GGA-PBEsol gives LaIrAuAl$_{5}$ (010) (Imm2) (11.0 Å slab) a vacuum work function of 3.98 eV.
r²SCAN gives the (100) surface of NpOSe (P4/nmm) (9.5 Å film) (remark: doubtful) a vacuum work function of 4.83 eV.
GGA-PBEsol predicts that a (100) film of Cu5Zn2Al (about 7 Å thick ({110} on the underlying tetragonal axes)) has a vacuum work function of 4.48 eV.
optB88-vdW gives Co$_{3}$AgCu$_{2}$ (11$\bar{2}$0) (P3m1) (5.1 Å slab) a vacuum work function of 4.21 eV.
r²SCAN gives BaWFeP$_{2}$ (100) (I$\bar{4}$m2) (3.8 Å slab) a vacuum work function of 4.04 eV.
r2SCAN+SOC predicts that LaRuPdSi$_{2}$ (100) (I$\bar{4}$m2) (8.2 Å slab) has a vacuum work function of 3.98 eV.
HISS gives Pt$_{2}$PdGe$_{4}$ (10$\bar{1}$1) (R$\bar{3}$m) (10.2 Å slab) a vacuum work function of 4.85 eV.
vdW-DF2 predicts that CoNiSi$_{2}$ (001) (P2$_{1}$) (13.3 Å slab) has a vacuum work function of 4.78 eV.
HSE gives LaPd$_{2}$Ga (11$\bar{2}$0) (R$\bar{3}$m) (6.6 Å slab) a vacuum work function of 3.46 eV.
HSE gives Hf$_{2}$Al (100) (I4/mcm) (6.8 Å slab) (remark: doubtful) a vacuum work function of 3.38 eV.
r2SCAN+D3(BJ)-ATM predicts that Mg$_{5}$VO$_{6}$ (010) (C2/m) (9.0 Å slab) has a vacuum work function of 3.25 eV.
HSE gives CaPdCd (100) (Pnma) (10.8 Å slab) a vacuum work function of 3.90 eV.
MS-PBEl gives a (101) film of Au$_{2}$In (film thickness ~9 Å) a vacuum work function of 4.53 eV.
r2SCAN+rVV10 gives the (100) surface of MgTi2Ga2 (P4/mbm) (10.4 Å film) a vacuum work function of 3.83 eV.
HSE predicts that Cr$_{3}$Fe$_{3}$GeAs$_{2}$ (10$\bar{1}$0) (P$\bar{6}$2m) (15.3 Å slab) (remark: doubtful) has a vacuum work function of 4.19 eV.
rMS-RPBEl predicts that a sheet of ScHfTe$_{4}$ (P2/m) (3L) has a vacuum work function of 5.40 eV.